| crystal | symmetry | system | theory | result |
|---|---|---|---|---|
| ordered CdS0.1Se0.1Te0.8 | No. 12 | - | DFT (LDA) | mean density of states in a window of roughly ±0.4 eV centred on EF 0.370 states/eV per atom |
| Sc8Te3Se | Amm2 | - | DFT-HSE06 | mean density of states in a window of roughly ±0.4 eV centred on EF 0.649 states/eV per atom |
| ScCoC | No. 131 | spins antiparallel between neighbouring (110) planes | r2SCAN+SOC | mean density of states in a window of roughly ±0.4 eV centred on EF 0.449 states/eV per atom; highest atom-resolved orbital moment mL in absolute value 0.039 μB |
| Nb4Co3Ni3Cu2 | No. 6 | (001) plane strained biaxially by +1.6% | r2SCAN+SOC | mean density of states in a window of roughly ±0.4 eV centred on EF 1.223 states/eV per atom |
| Nb2V2Pt | No. 10 | - | DFT (LDA) | mean density of states in a window of roughly ±0.4 eV centred on EF 1.173 states/eV per atom |
| C20H20F6O4PS12 | No. 2 | under uniaxial strain of -0.75% in the [010] direction | r2SCAN+D4 | mean density of states in a window of roughly ±0.4 eV centred on EF 0.068 states/eV per atom |
| Ti4CoCu8Al3 | No. 123 | at 16 gigapascals | DFT-r2SCAN | mean density of states in a window of roughly ±0.4 eV centred on EF 0.528 states/eV per atom; degree of spin polarisation around EF 1.90 %; maximum local spin moment 1.685 μB |
| La4Bi3Te | No. 13 | (100) plane strained biaxially by -0.5% | HISS | mean density of states in a window of roughly ±0.4 eV centred on EF 0.262 states/eV per atom; elastic strain energy 0.482 meV per atom; average in-plane normal stress (+ tensile, − compressive) -0.431 GPa |
| Zr5CdPb3 | No. 193 | (0001) plane strained biaxially by -1% | DFT-PBEsol | mean density of states in a window of roughly ±0.4 eV centred on EF 0.749 states/eV per atom; elastic strain energy 4.097 meV per atom; average in-plane normal stress (+ tensile, − compressive) -2.673 GPa |
| Ta3TiO8 | No. 121 | - | DFT-r2SCAN | mean density of states in a window of roughly ±0.4 eV centred on EF 0.360 states/eV per atom; degree of spin polarisation around EF 95.49 %; maximum local spin moment 1.136 μB |
| Pd8InSn2 | C2/m | - | rev-vdW-DF2 | mean density of states in a window of roughly ±0.4 eV centred on EF 0.450 states/eV per atom |
| Hf3C2Sb | No. 194 | - | DFT-PBEsol | mean density of states in a window of roughly ±0.4 eV centred on EF 0.327 states/eV per atom |